Simulation summary

bromine-terminated silicon (100)-(2×1) with one bromine atom at each end of every dimer, band of the Si-Br stretch of Br bonded to Si (mixed with the motion of the slab's own bonds; 8 modes per cell), 1.2 nm² cell | PBEsol | mean bond distance of the stretching bonds: 2.224 Å
α-cristobalite SiO₂(101) with a single-silanol density of 4.9 nm⁻², band of the O-H stretch of weakly hydrogen-bonded OH bonded to Si (the higher in wavenumber of 2 such; one mode per cell) at the reacting site after the step Hf-O-H* + ZrCl4 → Hf-O-ZrCl3* + HCl (earlier: HfCl4 binds at O-H and loses Cl as HCl, then H2O replaces the grafted group's Cl with OH, releasing HCl (three times)), 1.6 nm² cell | PBEsol (remark: the product may have lower forms) | mean bond distance of the stretching bonds: 0.981 Å